clean (0001) surface of ruthenium, C atom (in C14H16Ru; bonded to 2 H and 2 C; one of 2 alike) of reacted Ru(EtCp)2 (split into C14H16Ru (on Ru) and 2 × H (on Ru)), at a coverage of 0.99/nm² by r2SCAN on r2SCAN+rVV10 geometries (remark: other products may be lower) => Q_Bader of C (ground state) 0.09 e, peak-to-peak variation of the initial-state carbon 1s shift among like atoms 0.11 eV
amorphous SiO2 with 4.1 Si-CH3 per nm², C atom (in C5H2F6O2; bonded to H and 2 C) of reacted hexafluoroacetylacetone (enol) (turned into C6H5F6O2 (with CH3 from the slab, on Si)), coverage 0.69 per nm² by r2SCAN on r2SCAN+rVV10 geometries (remark: one small patch, and a learned potential made the glass; other products may be lower) => Q_Bader of C (ground state) 0.06 e, net Bader charge of the core-ionized carbon atom, core-hole charge included -1.19 e, screening electrons gained by the adsorbate with the core hole (Bader count, which overstates charge transfer) 0.17
bare monoclinic-phase HfO2 (-111) substrate, C atom (bonded to 2 H, C and Al; C-C 1.54 Å, C-Al 2.00 Å) of intact adsorbed AlEt3, at a coverage of 0.76/nm² by r2SCAN on r2SCAN+rVV10 geometries => Q_Bader of C (ground state) -0.49 e, net Bader charge of the core-ionized carbon atom, core-hole charge included -1.23 e, screening electrons gained by the adsorbate with the core hole (Bader count, which overstates charge transfer) 0.13
bare α-Al2O3(0001), C atom (bonded to H and 2 C) of intact adsorbed hexafluoroacetylacetone (enol), coverage 0.73 per nm² by r2SCAN on r2SCAN+rVV10 geometries (remark: at best metastable, as a reacted form is lower; a bond of the surface opens) => Q_Bader of C (ground state) 0.21 e, net Bader charge of the core-ionized carbon atom, core-hole charge included -1.19 e, screening electrons gained by the adsorbate with the core hole (Bader count, which overstates charge transfer) 0.17
clean (110) surface of molybdenum, C atom (in C8H10O2Ru; bonded to 2 H, C and Ru; one of 2 alike) of the adsorbed product of the step Ru(dmbd)(CO)3 → Ru(dmbd)(CO)2* + CO* (dmbd = 2,3-dimethylbutadiene), at a coverage of 0.89/nm² by r2SCAN on r2SCAN+rVV10 geometries (remark: the product may have lower forms) => Q_Bader of C (ground state) -0.14 e, net Bader charge of the core-ionized carbon atom, core-hole charge included -1.18 e, screening electrons gained by the adsorbate with the core hole (Bader count, which overstates charge transfer) 0.90, peak-to-peak variation of the initial-state carbon 1s shift among like atoms 0.10 eV
bare (100)-oriented silicon surface with asymmetric dimers in a primitive (2×2) pattern, C atom (bonded to O and Co, and to Si of the surface) of intact adsorbed Co(CO)3(NO), at a coverage of 0.85/nm² by r2SCAN on r2SCAN+rVV10 geometries (remark: less sure, as electrons probably drifted into a level that the hole pulls down) => net Bader charge of the core-ionized carbon atom, core-hole charge included -0.14 e, screening electrons gained by the adsorbate with the core hole (Bader count, which overstates charge transfer) 0.57
bare RuAl(110), C atom (bonded to H and 2 C, and to Ru of the surface) of intact adsorbed NiCp2, coverage 1.00 per nm² by r2SCAN on r2SCAN+rVV10 geometries (remark: partly dissociated, with a bond stretched by over 18%) => Q_Bader of C (ground state) -0.07 e, net Bader charge of the core-ionized carbon atom, core-hole charge included -1.15 e, screening electrons gained by the adsorbate with the core hole (Bader count, which overstates charge transfer) 0.90